With PBEsol (partly with r2SCAN force constants) + T-matrix and Boltzmann transport, we obtain for a H dopant on an As site (H_As) in zinc-blende InAs (neutral, off-site H, vacancy–interstitial-like, defect concentration 1×10²⁰ cm⁻³, 300 K, RTA) (remark: the same calculation in r2SCAN missed its lab check; from a small supercell, whose images affect the defect strongly; the host's gap nearly or wholly closes in this functional; rough, as a distortion around the defect is nearly unstable) a frequency below which phonons carry 50% of the heat of 0.70 THz and a phonon mean free path ℓ at which the normalised accumulated κ is 50% of 360 nm.

Calculations on an N atom (bonded to 2 C and Zr; N-C 1.45 Å, N-Zr 2.06 Å) of intact adsorbed Zr(NEtMe)4 on pristine Cu(111) (surface concentration Γ = 0.67 nm⁻²) with r2SCAN on r2SCAN+rVV10 geometries yield a Bader effective charge of nitrogen in the ground state of -1.28 e, a Bader charge of N with the core hole (hole charge included) of -1.21 e and an extra electrons in the adsorbate's Bader volumes with the core hole relative to the ground state (overestimate of charge transfer) of 0.48.